First-principles data

Crystal  Space group  Case  Functional  Remark  Electronic density of states near the Fermi level (within about 0.4 eV) [states/eV per atom]
SrMo8C9  No. 9  middle one of the dopant pairs  r2SCAN  -  0.442
Ag5Al  No. 123  neutral Al antisite on the Ag site (Al_Ag) (site 3 of 3), supercell size: 24 atoms  HSE06  -  0.221
NiAu3As8  No. 148  Pd replacing Au (Pd_Au), with 8.33% palladium  r²SCAN+rVV10  -  0.391
LaCu4AsP2  P4/nmm  neutral Cu interstitial, 32-atom cell  PBEsol  -  0.173
Ti5VN3  No. 65  Ta replacing vanadium (Ta_V), site fraction 1/4  r2SCAN  doubtful: a missing or small moment may come from starting with too little spin, or none  0.501
CaCuO2  P4/mmm  In substituting for Ca, 1 in 8  r2SCAN  -  0.163
SrAg5Se4  No. 71  neutral vacant Se site (Va_Se) (4-fold site), supercell size: 30 atoms  r2SCAN  -  0.269
LaAuGa2  No. 166  Si replacing Ga (Si_Ga), site fraction 1/16  HSE06  -  0.363
Sn2Te3  R-3m  -  BEEF-vdW  -  0.515
CaCu4In8  No. 12  -  LDA  -  0.345
Ba2CoNaN  P4/mmm  -  r2SCAN  -  0.523
Y2Ni2Cu3  No. 12  neutral Cu antisite on the Ni site (Cu_Ni), supercell size: 28 atoms  HSE06  -  0.423